At the r²SCAN+rVV10 level, CdCuTlS2 (P2/c, No. 13) shows a computed band gap of 1.5 eV. At the r²SCAN level, PtSc3Si3 (Pnma, No. 62) shows a volume of 17 Å³ per atom.